HSE06 predicts that substitutional Ga on the Co site (Ga(Co)) (next to 8 Fe and 4 Pt) in Fe6Co3Pt4Ni3 (space group Cmmm) (1 out of 6) has a maximum atom-resolved spin moment of 3.464 Bohr magnetons. MACE-MPA-0 (machine-learned potential) gives Zr5Ru4Cu (space group P4/mmm) a formation energy from the elements of -0.53 eV per atom. PBEsol predicts that Sn2BO3Cl (space group P321) has a hole effective mass (harmonic mean over directions) of 0.978 m_0. PBEsol predicts that a (001) film of NiGaO3 (about 9 Å thick ({0001} on the underlying hexagonal axes), with In for the outermost Ga) (remark: doubtful: the gap is so narrow that the bands may be crossed or inverted) has a calculated Eg of 0.10 eV. PBEsol predicts that substitutional P on the O site (P(O)) in hexagonal ZrO (1 out of 18) has a mean density of states in a window of roughly ±0.4 eV centred on EF of 0.108 states/eV per atom. r²SCAN gives the (11-20) surface of AlBiS2 (space group R-3m) (8.7 Å thick film) a mean density of states in a window of roughly ±0.2 eV centred on EF of 0.214 states/eV per atom. r²SCAN gives Pd3Au2In2Sn (space group R3m) a mean density of states in a window of roughly ±0.4 eV centred on EF of 0.353 states/eV per atom. r²SCAN gives substitutional Mn on the Cu site (Mn(Cu)) in stannite-type Cu2ZnSnSe4 (1 out of 8) (remark: doubtful: the moment doesn't fit the electron count, so bands are partly filled on this k-mesh) a total magnetization of the cell of 4.519 Bohr magnetons and a maximum atom-resolved spin moment of 4.356 Bohr magnetons.